r2SCAN+rVV10//rev-vdW-DF2 run on Ru(chd) adsorbed on Ru(10-15) precovered with 13.3 O per nm², 1.35 nm² cell, chd: 1,3-cyclohexadiene (remark: the same calculation in rev-vdW-DF2 missed its lab check on clean surfaces; the layer rearranges into a higher form than its reference, and a lower one may exist; the search may have missed a lower arrangement of the layer; it binds differently on the clean surface) finished: change in adsorption energy from the clean surface (positive if weaker) = 1.65 eV